DFT results

We ran PBEsol on anatase-type TiO₂ with Ti-site co-doping by 1 Be and 2 Sb per 8 formula units (space group P1, fully optimized lattice, most stable atomic arrangement found) (remark: not checked against measurements) and found that its lowest zone-centre optical mode frequency (24-atom cell, LO–TO splitting neglected) is 61 cm⁻¹ and its frequency of the highest zone-center optical mode (24 atoms per cell, no LO/TO splitting) is 944 cm⁻¹.

We ran HSE06 on r2SCAN geometries on an O atom (bonded to 3 In and 1 Zn; 3.02 Å from the defect) at interstitial H (charge +1; as a hydroxyl; nearest metals Zn at 2.3 Å, Ga at 2.4 Å, Zn at 2.8 Å, In at 3.0 Å and Ga at 3.1 Å) in InGaZnO₄ in the amorphous phase (remark: such values missed their lab check; a learned potential made the glass; the structure isn't a minimum in HSE06; includes a lasting rearrangement of the glass) and found that its C_Q(¹⁷O) is -2.44 MHz.

We ran r2SCAN+rVV10 on the reaction O-Hf(NEtMe)3* + HCOOH → O-Hf(NEtMe)2(O2CH)* + HNEtMe (co-reactant's ligand exchange; following O-H* + Hf(NEtMe)4 → O-Hf(NEtMe)3* + HNEtMe; the grafted Hf is bonded to one O and one OH of the surface) on OH-terminated α-cristobalite SiO₂(101), 4.9 single SiOH/nm² (surface cell area 1.63 nm²) (remark: this method missed its lab check on barriers; a higher saddle may lie on the way; a lower path may exist; other bonds change too; the saddle may be that of another motion) and found that its reverse barrier from the adsorbed products is 1.47 eV.

When single Zr atom on freestanding pristine monolayer 1H-MoTe₂ is calculated with rev-vdW-DF2 on r2SCAN+rVV10 geometries (remark: the same calculation in r2SCAN+rVV10 missed its lab check), the maximum binding energy over all sites, relative to the free atom (positive = bound) is 5.65 eV.

We ran harmonic transition-state theory on rev-vdW-DF2 on the reaction CH3C(CH2)CH2* → tmm* + H* on Al-terminated RuAl(100) (tmm: trimethylenemethane) (remark: this method missed its lab check on barriers) and found that its log10 of the forward rate coefficient in s⁻¹ at 200 °C is 4.1, its log10 of the forward rate coefficient in s⁻¹ at 300 °C is 5.6, its log10 of the forward rate coefficient in s⁻¹ at 400 °C is 6.6 and its log10 of the reverse rate coefficient in s⁻¹ per surface site at 300 °C, for unit coverages of the reacting species is 4.6.

When polar orthorhombic HfO₂ whose cation sites are 6.25% Al and 6.25% Y, with 3.12% of the O sites vacant to compensate (zero stress, single Hf₂₈Al₂Y₂O₆₂ SQS, lowest-energy unconstrained switching path found, 32 f.u. reversed) is calculated with r²SCAN (remark: not checked against measurements; the polar phase is strongly distorted), the polarization reversal barrier is 26.0 meV per formula unit.

When the reaction Hf(MeCp)2Me(OMe) → C14H19HfO* + H* (by C-H scission; Hf(MeCp)2Me(OMe) = methoxo(methyl)bis(methylcyclopentadienyl)hafnium) at a full inhibitor layer of pyridine (bound by pyridine → pyridine*; 2.5 per nm²) on bare Ru(0001) (1.57 nm² cell, gas at 10 Pa) is calculated with transition-state theory on rev-vdW-DF2//r2SCAN+rVV10 (remark: not checked against measurements; the inhibitors move aside, over an unknown barrier; with estimated vibrations), the Arrhenius activation energy Ea with the adsorbed state as initial state, T = 250 °C is 1.12 eV, the base-10 logarithm of the unimolecular rate constant from the adsorbed state in s⁻¹ at 250 °C is -0.3, the base-10 logarithm of the reverse rate coefficient in s⁻¹ at 250 °C is 2.5 and the log10 of the reaction probability per impingement at T = 250 °C is -12.9.

We ran r2SCAN ΔSCF on r2SCAN+rVV10 geometries on a C atom (bonded to H and 2 C; one of 5 alike) of intact adsorbed benzaldehyde on amorphous HfO2 with 6.7 OH per nm² (coverage 0.84 per nm²) (remark: its lab check passed, but had no case like this; one small patch, and a learned potential made the glass; less sure, as electrons probably drifted into a level that the hole pulls down) and found that its BE(C 1s) relative to E_vac of the surface prior to adsorption (single-line experimental calibration) is 290.00 eV.

When O on N's site in wurtzite GaN (P63mc) (charge +1, no free-carrier scattering, 1e20 defects/cm³, averaged over directions) is calculated with PBEsol (partly with r2SCAN force constants) + T-matrix and Boltzmann transport (remark: the same calculation in r2SCAN missed its lab check on dopants that give free carriers), the κ_lat at 300 K with the defects modeled as pure mass disorder is 224 W/m-K.

We ran ωB97M(2)//PBE0-D3(BJ) on the gas-phase reaction HfBr4 → HfBr3 + Br (remark: not checked against measurements) and found that its ΔH_diss(298 K) of the bond is 437.1 kJ mol⁻¹.

When gaseous Al(OEt)2 (name: diethoxoaluminium) is calculated with binary-encounter-Bethe (BEB) theory on Hartree-Fock orbitals with an ωB97M-V threshold (remark: not checked against measurements), the σ_ion (total, electron impact, 50 eV) is 15.1 Å², the σ_ion (total, electron impact, 70 eV) is 16.2 Å², the σ_ion (total, electron impact, 100 eV) is 16.0 Å², the σ_ion (total, electron impact, 200 eV) is 12.9 Å², the σ_ion (total, electron impact, 500 eV) is 7.65 Å² and the σ_ion (total, electron impact, 1000 eV) is 4.66 Å².

When the acid ionization [WOF₄(H₂O)](aq) ⇌ H⁺(aq) + [WOF₄(OH)]⁻(aq) is calculated with PBE0-D3(BJ)/SMD//B3LYP-D4 with 12 explicit outer waters (remark: the same calculation in ωB97M-V/SMD missed its lab check; the method's mean absolute error on like measurements is 2.2 log units), the acid dissociation exponent at 25 °C is -4.4.

When the etch step (*Si)SiBr3 → *SiBr + SiBr2(g) (SiBr2 leaving; once the site has reacted with 2 HBr) on hydrogen-passivated Si(100)-2×1 surface with one hydrogen atom on each dimer atom (1.18 nm² supercell) is calculated with HSE06-D3(BJ)//r2SCAN+rVV10 (remark: r2SCAN+rVV10 missed its lab check on barriers; the saddle may be that of another motion), the E_act is 1.44 eV and the max(E_later − E_earlier) over all pairs of states on the reaction pathway, desorption included is 1.96 eV.

We ran one-shot HSE06 on r2SCAN+rVV10 orbitals and geometries on a free-standing Hf₀.₅Zr₀.₅O₂ slab (parent phase: tetragonal P42/nmc, orientation: (101), cation layers: 6) (indexed on a 3.6 × 3.6 × 5.2 Å cell, Hf and Zr in alternate planes, bare, doped with 2 Y for Hf and 1 O vacancy per 45 Å² cell, dopants in the outermost cation layer) (remark: not checked against measurements; the doped film is only metastable) and found that its ΔE_sol (host + bixbyite Y₂O₃ → doped host + monoclinic HfO₂) is -0.869 eV per Y.

We ran r²SCAN on O at the Σ13 (510)[001] symmetric tilt grain boundary in fcc Cu (1.02 solute atoms per nm²) (remark: this method missed its lab check) and found that its segregation energy at the most favorable segregation site, referenced to the lowest-energy bulk Cu site (negative means segregation is favorable) is -1.34 eV.

When zinc blende AlN with Mg on 8.33% of the cation sites and Si on 8.33% of the cation sites (stress-free, one quasi-random Al40Mg4Si4N48 cell) is calculated with r2SCAN+rVV10 (remark: not checked against measurements), the relative energy with respect to the wurtzite phase is 23.3 meV per formula unit.

When an isolated slab with 5 metal-atom layers built from bulk ferroelectric Pca21 Hf₀.₅Zr₀.₅O₂ in the (110) orientation (c-axis polarization, alternating hafnium and zirconium planes, uncovered surfaces) is calculated with HSE06 on r2SCAN+rVV10 geometries (remark: not checked against measurements), the surface formation energy (mean of both faces) is 1.69 J m⁻², the E − E(bulk monoclinic P21/c) is 843.2 meV per cation, the energy of the parent bulk crystal relative to the bulk monoclinic (P21/c) phase is 67.1 meV per cation and the absolute vacuum-level difference between the two surfaces is 0.28 eV.

We ran HSE06 on a regular O atom near the interface of amorphous Al₂O₃ on bixbyite In₂O₃(001) (3.1 Å into the amorphous Al2O3 from interface 2, total charge +1, reaction: O-H → H on another O, sought towards the channel's middle) (remark: one path at one site in one model; may include a change elsewhere in the stack; not checked against measurements) and found that its barrier for the forward reaction is 0.63 eV.

When tetragonal (P42/nmc) ZrO2 with Sc on 6.25% of the cation sites, compensating vacancies on 1.56% of the O sites and uncompensated vacancies on 1.56% of the O sites (stress-free, one quasi-random Zr30Sc2O62 cell) is calculated with HSE06 on r2SCAN+rVV10 geometries (remark: not checked against measurements), the calculated electronic band gap (counting any defect levels) is 2.09 eV.

When gaseous RuBr3 (name: ruthenium tribromide) is calculated with ωB97M-V without VV10//ωB97X-D3(BJ), the dipole moment is 0.25 D.

We ran dielectric-dependent range-separated hybrid r2SCAN on isolated antimony adatom on an unsupported phosphorene monolayer (remark: such values missed their lab check) and found that its (+/0) thermodynamic transition level above the valence band edge is 0.95 eV, its (+/0) thermodynamic transition level below the conduction band edge is 1.20 eV, its vacuum-aligned ε(+1/0) is -4.81 eV, its (0/−) thermodynamic transition level above the valence band edge is 1.77 eV, its (0/−) thermodynamic transition level below the conduction band edge is 0.38 eV and its vacuum-aligned ε(0/-1) is -3.99 eV.

When a ferroelectric Pca2_1 ZrO₂(001) film sandwiched between Ti-terminated TiN(111) electrodes under short-circuit conditions (4 cation planes thick, rock-salt TiN strained to fit the film, abrupt single-domain model, polarization counted from cubic fluorite, polarity named as it started) is calculated with r2SCAN+rVV10 (remark: not checked against measurements), the avg. out-of-plane polar cation–anion offset (bulk) is 0.29 Å.

We ran RPBE//rev-vdW-DF2 on CHOH* on O-precovered Mo(110), 10.7 O nm⁻² (1.12 nm² surface supercell) (remark: the same calculation in rev-vdW-DF2 missed its lab check on clean surfaces; the layer has a lower arrangement that the search missed) and found that its ΔEf (vs. CH₄(g), H₂O(g), H₂(g)) is 2.14 eV.

We ran r²SCAN on an In atom (bonded to 6 O at 2.11 to 2.48 Å) in amorphous In-Ga-Zn-O (In:Ga:Zn = 1:1:2) (pristine, quenched model 6) (remark: such values missed their lab check, which had only other elements; a learned potential made the glass) and found that its ¹¹⁵In C_Q is 200 MHz and its EFG tensor asymmetry is 0.45.

We ran RPBE on TaLiO₃ (R3c) (LiNbO₃-type, equibiaxial tensile strain in the (10-10) plane, relaxed along the plane normal) (remark: past the first instability in r2SCAN) and found that its mean in-plane true stress σ∥ (biaxial ε = 6%) is 7.87 GPa, its mean in-plane true stress σ∥ (biaxial ε = 7%) is 7.78 GPa and its mean in-plane true stress σ∥ (biaxial ε = 8%) is 7.20 GPa.

We ran LDA on polar orthorhombic Hf₀.₅Zr₀.₅O₂ (space group 29) with cation-site Ga at 6.25% and compensating O vacancies on 1.56% of the O sublattice ((001) thin film under 0% biaxial strain, one quasirandom Hf₁₅Zr₁₅Ga₂O₆₃ supercell) (remark: not checked against measurements) and found that its mean static dielectric constant at fixed strain is 24.7, its clamped out-of-plane dielectric constant of the film (static) is 28.1, its average high-frequency dielectric constant ε∞ is 5.27, its static k value along the long a-axis at fixed strain is 20.5, its εb at fixed strain (static) is 25.4 and its clamped static relative permittivity along the polar axis c is 28.1.

When the reaction cyclo[C(CH₂CH₃)(SiH₂)CHCHCHCH]* → cyclo[C(CH₂CH₃)(SiH)CHCHCHCH]* + H* on Si-terminated NiSi₂(111) is calculated with harmonic transition-state theory on optB88-vdW//rev-vdW-DF2 (remark: the same calculation in rev-vdW-DF2 missed its lab check on barriers), the log10 of the forward rate coefficient in s⁻¹ at 200 °C is 8.4, the log10 of the forward rate coefficient in s⁻¹ at 300 °C is 9.2, the log10 of the forward rate coefficient in s⁻¹ at 400 °C is 9.8 and the log10 of the reverse rate coefficient in s⁻¹ per surface site at 300 °C, for unit coverages of the reacting species is 6.6.

When an O atom (of a hydroxyl; neighbours Zn at 2.01 Å (which has 4 O), Zn at 2.08 Å (5 O), In at 2.25 Å (5 O); H at 0.991 Å; 0.99 Å from the defect) at interstitial H (charge +1; as a hydroxyl; nearest metals Zn at 2.4 Å, In at 2.8 Å, Zn at 2.8 Å, Zn at 2.8 Å and In at 2.9 Å) in a-InZnO (In:Zn = 1:5) is calculated with r²SCAN (remark: not checked against measurements; a learned potential made the glass; includes a lasting rearrangement of the glass; without the cell's charged background, about 0.2 eV higher per unit of positive charge; with the core hole its sign may differ), the initial-state O 1s binding energy relative to the average for oxygen in the defect-free film is 0.77 eV and the defect-induced initial-state shift in the O 1s binding energy of the same atom is 0.50 eV.

We ran DD-PBE0 on HSE06 geometries on interstitial H next to interstitial H in alpha-Al2O3 (R-3c) (charge -1, spin 1/2, about C1 symmetry, nucleus: O with 4 Al at 1.86 to 2.11 Å and 1 H at 2.02 Å, 2.02 Å from the atom with the most spin) (remark: this charge is never the stable one) and found that its ¹⁷O isotropic hyperfine coupling constant is -40.9 MHz, its anisotropic ¹⁷O hyperfine coupling constant b (A∥ = a + 2b) is -10.8 MHz, its CQ(¹⁷O) is 2.05 MHz and its net unpaired spin inside the atomic Voronoi polyhedron is 0.058 electrons.

We ran LDA on wurtzite Al₀.₇₅Sc₀.₂₅N in which Si replaces 8.33% of the cations and C replaces 8.33% of the anions (cell and ions relaxed to zero stress, single Al₃₂Sc₁₂Si₄C₄N₄₄ SQS cell) (remark: not checked against measurements) and found that its lattice parameter a is 3.207 Å and its lattice parameter c is 4.919 Å.

We ran r2SCAN+rVV10 on V_O near the orthorhombic Hf₀.₅Zr₀.₅O₂(100)/amorphous Al₂O₃ interface (0.0 Å into the amorphous Al2O3 from interface 1, total charge 0, reaction: among the atoms of the O vacancy + H2, a step that breaks Al-H and Al-H and forms Zr-H and Hf-H) (remark: one path at one site in one model; a more direct path may be much lower; a higher saddle may be missing; more than one step, with one saddle converged; not checked against measurements) and found that its barrier for the forward reaction is 1.04 eV.

We ran r2SCAN+rVV10 on Al₀.₇₅Sc₀.₂₅N (wurtzite), La content 8.33% of cation sites ((0001) film, -1% biaxial strain, Al₃₂Sc₁₂La₄N₄₈ SQS cell, homogeneous polarization switching via the h-BN-like structure) (remark: not checked against measurements) and found that its polarization reversal barrier is 409.6 meV per formula unit, its energy of the switched state relative to the initial state, with the dopant sites unchanged is 22.1 meV per formula unit and its spontaneous polarization Ps (half the switched charge along c) is 116.2 μC/cm2.